Simulation summary

Magnesium-site rhenium in MgZn3Se4 (P-43m, cubic) (ordered alloy) was studied in HSE06, where its spectral width of the emission at room temperature (e⁻ capture, initial q = +2) equals 0.28 eV.

An H on metal at interstitial H (charge -1) in amorphous Ga-Zn-O with Ga:Zn = 5:1 was studied in LAK on r2SCAN geometries (remark: such values missed their lab check, which had only other elements; a learned potential made the glass; some sites include a lasting rearrangement of the glass; most sites probably have a lower form), where its magnitude of the ²H quadrupole coupling constant C_Q (e²qQ/h), mean of 13 sites bonded to 1 Ga and 1 Zn equals 0.073 MHz.

Within r2SCAN+rVV10//rev-vdW-DF2, the reaction Ni(acac)* + H* → Ni* + Hacac* on Al-terminated NiAl(100) (Hacac: acetylacetone (enol), acac: acetylacetonate) (remark: the same calculation in rev-vdW-DF2 missed its lab check; the saddle is only one stage's, and another may be higher; DFT didn't follow the whole path; an earlier saddle may be higher) is found to have an activation energy Ea (reference: reactants adsorbed separately) of 2.06 eV.

Within HSE06+D3(BJ), the hydrogen interstitial (H_i) in the vicinity of the monolayer MoS2/a-SiO2 interface (0.4 Å into the monolayer MoS2 from interface 1, bonded to 1 O at charge +1, bonded to 1 H at charge -1, Fermi level at the VBM of monolayer MoS2, against H2 molecules) (remark: one site in one model; the defect moves or rebonds away from this site; its depth differs with its charge; not checked against measurements) is found to have an E_f (q = -1) of 3.01 eV.

An In atom (bonded to 5 O; to 6 O without the defect; 3.96 Å from the defect) at an O vacancy with one H 4.0 Å away (charge -1; as H on metal; the missing O was bonded to 2 In and 1 Ga; the metals nearest to the vacant site are Zn at 1.7 Å, In at 2.0 Å, In at 2.5 Å, Zn at 3.0 Å and Ga at 3.5 Å) in InGaZnO4 (amorphous, quench rate = 270 K/ps) was studied in LAK on r2SCAN geometries (remark: such values missed their lab check, which had only other elements; a learned potential made the glass; it may ionize in a larger cell; metals trap two of the electrons, and in HSE06 such forms are almost never as stable as charge +1), where its ¹¹⁵In C_Q equals -111 MHz.

Within HISS, N_O-H complex near the a-Al2O3/a-InGaZnO4 interface (a-InGaZnO4 side of interface 1, d = 2.5 Å) (remark: one site in one model; includes a wider rearrangement of the stack; the passivant doesn't stay bonded at the defect; an unsure charge correction; not checked against measurements) is found to have a reaction energy of passivation with H2 as the atomic reservoir, EF at midgap of amorphous InGaZnO4 (negative if exothermic) of -1.85 eV.

Zn_Al substitutional defect at a 30° Shockley partial with Al core in AlSb (F-43m, cubic) (Burgers vector 1/6⟨112⟩, line along ⟨110⟩, glide plane (111), core structure: glide set, with its core atoms paired along the line, one defect per 17.5 Å of line) was studied in HSE06 on r2SCAN geometries (remark: the same calculation in r2SCAN missed its lab check in Si; only the best place tried, as it's hardly bound or is repelled; includes the potential of a charged line, which depends on the cell), where its Eb to the dislocation (q = -1, Eb > 0 attractive) equals -0.02 eV.

The 11 non-hydroxyl O atoms (those within 4 Å of the defect) at interstitial H (charge +1; as a hydroxyl; nearest metals Zn at 2.4 Å, Zn at 2.5 Å, Zn at 2.6 Å, In at 2.7 Å and Zn at 3.0 Å) in amorphous In-Zn-O with In:Zn = 1:2 was studied in r2SCAN (remark: not checked against measurements; a learned potential made the glass; without the cell's charged background, about 0.2 eV higher per unit of positive charge), where its mean initial-state O 1s core-level shift (CLS) in binding energy vs. the same atoms without the defect equals 0.02 eV.